crystal	space group	system	theory	result	measured
K2CdOsO6	Fm-3m	-	r²SCAN	theoretical density 5.70 g/cc; decomposition energy (negative if stable) 28 meV per atom; cohesive energy (E_coh) 4.19 eV/atom	-
theta-aluminum oxide	-	-	r²SCAN	bulk modulus B 205 GPa	Al2O3 (corundum, R-3c): bulk modulus 250 GPa
monoclinic CaGeAs	P21/m, #11	-	r2SCAN+rVV10	volume per atom 26.4 Å^3/atom	-
NaNb9C6S6	P-31m	(0001) surface	the study of adsorption in HSE06+D4 (starting from r2SCAN's structures)	oxygen adsorption energy E_ads at the HSE06-D4 level 1.50 eV	-